Calculated properties

Within r2SCAN+rVV10, MgHg2Se3 (space group Imm2) is found to have an elastic shear modulus of 13.9 GPa, an elastic modulus (E) of 38.2 GPa, a Poisson coefficient of 0.38, a density of 6.56 g/cm³, an inverse volume compressibility of 51.9 GPa and a Ranganathan–Ostoja-Starzewski anisotropy index of 1.4.

Within r²SCAN, Ni3AuSn6 (space group R-3m) is found to have an elastic shear modulus of 41.9 GPa, an elastic modulus (E) of 110 GPa, a Poisson coefficient of 0.31, a density of 9.07 g/cm³, an inverse volume compressibility of 96.5 GPa and a Ranganathan–Ostoja-Starzewski anisotropy index of 0.24.